[RPBE//rev-vdW-DF2] reaction W(CH3)6(g) + (CH3)2NNH2(g) → W(s) + CH3NCH2(g) + HCN(g) + 5 CH4(g) (remark: this method missed its lab check, putting depositions too far uphill): electronic energy of reaction = -5.20 eV, Δ_rG at 200 °C, p_i = 1 bar for every gas = -8.70 eV, Δ_rG at 300 °C, p_i = 1 bar for every gas = -9.37 eV, Δ_rG at 400 °C, p_i = 1 bar for every gas = -10.03 eV